First-principles data

* Al5O12Yb3 garnet: r2SCAN shifted to the HSE06 gap static refractive index n(0) 1.73, ε_inf 3.01, n at 589 nm 1.75, V_d 74, absorption threshold for vertical transitions at α = 1 μm⁻¹ 5.05 eV, calculated absorption threshold measured from the band-gap energy 0.00 eV [experiment: refractive index = 1.83 (garnet, at 1060 nm)]
* Ca2VN3 in Cmce: r2SCAN shifted to the HSE06 gap static refractive index n(0) 2.54, ε_inf 6.43, n at 589 nm 2.78, long-wavelength Δn 0.063, refractive-index anisotropy at 589 nm 0.133, absorption threshold for vertical transitions at α = 1 μm⁻¹ 2.41 eV
* C3ClO3Tc in #217: r2SCAN+rVV10 shifted to the HSE06 gap static refractive index n(0) 1.97, ε_inf 3.87, n at 589 nm 2.03, V_d 22, absorption threshold for vertical transitions at α = 1 μm⁻¹ 4.24 eV, calculated absorption threshold measured from the band-gap energy 0.00 eV
* BiGaS3 in Ama2: r2SCAN shifted to the HSE06 gap+SOC static refractive index n(0) 2.80, ε_inf 7.82, n at 589 nm 3.24, long-wavelength Δn 0.072, refractive-index anisotropy at 589 nm 0.132, absorption threshold for vertical transitions at α = 1 μm⁻¹ 2.24 eV
* Br7Ce2Rb in #65: r2SCAN+U shifted to the HSE06 gap static refractive index n(0) 1.70, ε_inf 2.89, n at 589 nm 1.73, long-wavelength Δn 0.038, refractive-index anisotropy at 589 nm 0.042, V_d 38
* BaLaNiO6Ru in #82: r2SCAN+U shifted to the HSE06 gap static refractive index n(0) 2.42, ε_inf 5.84, n at 589 nm 2.59, long-wavelength Δn 0.039, refractive-index anisotropy at 589 nm 0.037, absorption threshold for vertical transitions at α = 1 μm⁻¹ 2.66 eV
* CdPH in Ama2: r2SCAN shifted to the HSE06 gap static refractive index n(0) 2.87, ε_inf 8.25, n at 589 nm 3.35, long-wavelength Δn 0.178, refractive-index anisotropy at 589 nm 0.048, absorption threshold for vertical transitions at α = 1 μm⁻¹ 1.48 eV
* AgCl3Fe in #12: r2SCAN+U+rVV10 shifted to the HSE06 gap static refractive index n(0) 2.00, ε_inf 3.99, n at 589 nm 2.05, long-wavelength Δn 0.114, refractive-index anisotropy at 589 nm 0.133, V_d 24
* Cu2Se3Ti in #11: r2SCAN+rVV10 shifted to the HSE06 gap static refractive index n(0) 3.41, ε_inf 11.7, n at 589 nm 3.86, long-wavelength Δn 0.996, refractive-index anisotropy at 589 nm 1.503, absorption threshold for vertical transitions at α = 1 μm⁻¹ 0.94 eV
* BrCe2S5Sb in #14: r2SCAN shifted to the HSE06 gap static refractive index n(0) 2.42, ε_inf 5.85, n at 589 nm 2.52, long-wavelength Δn 0.155, refractive-index anisotropy at 589 nm 0.180, absorption threshold for vertical transitions at α = 1 μm⁻¹ 2.76 eV
* Br6RbYZn in #149: r2SCAN+rVV10 shifted to the HSE06 gap static refractive index n(0) 1.79, ε_inf 3.20, n at 589 nm 1.83, long-wavelength Δn 0.029, refractive-index anisotropy at 589 nm 0.036, V_d 28
* CHf2N4 in #164: r2SCAN shifted to the HSE06 gap static refractive index n(0) 2.39, ε_inf 5.72, n at 589 nm 2.47, long-wavelength Δn 0.343, refractive-index anisotropy at 589 nm 0.386, V_d 24
* SrNi(CN)4·5H2O in #12: r2SCAN+rVV10 shifted to the HSE06 gap static refractive index n(0) 1.64, ε_inf 2.70, n at 589 nm 1.67, long-wavelength Δn 0.167, refractive-index anisotropy at 589 nm 0.160, V_d 28
* SrAl2Cl8 in P2/c: r2SCAN+rVV10 shifted to the HSE06 gap static refractive index n(0) 1.66, ε_inf 2.75, n at 589 nm 1.68, long-wavelength Δn 0.018, refractive-index anisotropy at 589 nm 0.019, V_d 51
* Bi2Cs2InK in #72: r2SCAN shifted to the HSE06 gap+SOC static refractive index n(0) 3.22, ε_inf 10.4, n at 589 nm 2.97, long-wavelength Δn 0.381, refractive-index anisotropy at 589 nm 0.314, absorption threshold for vertical transitions at α = 1 μm⁻¹ 0.60 eV
* F2Xe in #139: r2SCAN shifted to the HSE06 gap+SOC static refractive index n(0) 1.71, ε_inf 2.94, n at 589 nm 1.75, long-wavelength Δn 0.595, refractive-index anisotropy at 589 nm 0.645, V_d 32
* NH4CaCl3 in Pmc21: r2SCAN shifted to the HSE06 gap static refractive index n(0) 1.63, ε_inf 2.65, n at 589 nm 1.65, long-wavelength Δn 0.003, refractive-index anisotropy at 589 nm 0.003, V_d 47
* Cl7Nb3O5Rb2 in #15: r2SCAN shifted to the HSE06 gap static refractive index n(0) 1.94, ε_inf 3.77, n at 589 nm 2.02, long-wavelength Δn 0.063, refractive-index anisotropy at 589 nm 0.086, V_d 16
* Li2MnSe4Si in #31: r2SCAN shifted to the HSE06 gap static refractive index n(0) 2.20, ε_inf 4.86, n at 589 nm 2.30, long-wavelength Δn 0.035, refractive-index anisotropy at 589 nm 0.049, V_d 16
* HgGa2Se2 in R-3m: r2SCAN+rVV10 shifted to the HSE06 gap static refractive index n(0) 2.77, ε_inf 7.66, n at 589 nm 3.15, long-wavelength Δn 0.015, refractive-index anisotropy at 589 nm 0.114, absorption threshold for vertical transitions at α = 1 μm⁻¹ 2.07 eV
* Cs2SnP2Se6 in P21/c: r2SCAN+rVV10 shifted to the HSE06 gap static refractive index n(0) 2.39, ε_inf 5.69, n at 589 nm 2.59, long-wavelength Δn 0.224, refractive-index anisotropy at 589 nm 0.291, absorption threshold for vertical transitions at α = 1 μm⁻¹ 2.79 eV
* Ba2BrHO in #156: r2SCAN+rVV10 shifted to the HSE06 gap static refractive index n(0) 1.84, ε_inf 3.39, n at 589 nm 1.88, long-wavelength Δn 0.016, refractive-index anisotropy at 589 nm 0.015, V_d 29
* Pr2Mn2O3Se2 in I4/mmm: r2SCAN shifted to the HSE06 gap static refractive index n(0) 2.37, ε_inf 5.62, n at 589 nm 2.48, long-wavelength Δn 0.096, refractive-index anisotropy at 589 nm 0.131, absorption threshold for vertical transitions at α = 1 μm⁻¹ 3.12 eV
* O2Ti-II: r2SCAN shifted to the HSE06 gap static refractive index n(0) 2.41, ε_inf 5.81, n at 589 nm 2.51, long-wavelength Δn 0.171, refractive-index anisotropy at 589 nm 0.204, V_d 19 [experiment: O2Ti (anatase, I41/amd): refractive index = 2.55 (visible); O2Ti (rutile, P42/mnm): electronic permittivity = 7.3 (square of refractive index), size of the birefringence = 0.287 (mean value)]